Calculated properties

When the (110) Sc2TiAs3 surface (space group I4/mmm) (thickness t = 8.0 Å) is calculated with DFT (r2SCAN), the average nearest-neighbor distance is 2.607 Å, the separation of the film's two opposite outermost atomic planes is 5.686 Å and the min. internuclear distance is 2.431 Å.
We ran hybrid DFT (HSE06) on the (100) Ra2ZrO4 surface (space group I4/mmm) (thickness t = 10.5 Å) and found that its average nearest-neighbor distance is 2.280 Å, its separation of the film's two opposite outermost atomic planes is 8.486 Å and its min. internuclear distance is 1.991 Å.
When a (110) film of MnCo2Al (about 10 Å thick, with Sn for the outermost Al) is calculated with DFT-PBEsol, the average nearest-neighbor distance is 2.410 Å, the z_max − z_min of the atomic positions is 8.796 Å and the minimum distance d_min from a substitution site to any atom in the rest of the slab is 2.529 Å.
When the (110) HfZrO4 surface (space group I4_1/amd) (thickness t = 5.3 Å) is calculated with hybrid DFT (HSE06), the average nearest-neighbor distance is 2.108 Å, the separation of the film's two opposite outermost atomic planes is 3.575 Å and the min. internuclear distance is 2.049 Å.